| Crystal | Space group | Case | Method | Remark | a_iso(¹⁴N) [MHz] | ¹⁴N anisotropic hyperfine constant b (A∥ = a + 2b) [MHz] |
|---|---|---|---|---|---|---|
| wurtzite AlN | P63mc | Ga on Al's site next to Ge on Al's site, charge 0, spin 1/2, about Cs symmetry, nucleus: N with 4 Al at 1.88 to 1.89 Å, 4.8 Å from the atom with the most spin | DD-PBE0 on HSE06 geometries | this charge is never the stable one; rough, as it's sensitive to the k-mesh | 8.74 | 0.32 |